Formula  Case  Theory  Remark  Minimum log10 ratio of the uptake rate on Cu(111) to that on SiO₂ at 350 °C  log10(uptake rate on Cu(111) / uptake rate on SiO₂) at 350 °C, upper limit
bare copper(111) versus amorphous SiO₂, OH coverage 4.1 nm⁻²  initial uptake of bis(N,N'-diisopropylacetamidinato)manganese with no inhibitor, 10 Pa precursor partial pressure  transition-state theory on rev-vdW-DF2//r2SCAN+rVV10 (no better than guessing on published processes)  this method missed its lab check on sticking probabilities; first steps on ideal surfaces, not a film's selectivity; one patch of a glass that a learned potential made; the limits are for a further step that takes 1 s or no time; the slab has a lower form; this approach missed its lab check on selectivity; uptake on Cu(111) may be too high; uptake on SiO2 may be too high  -1.6  0.0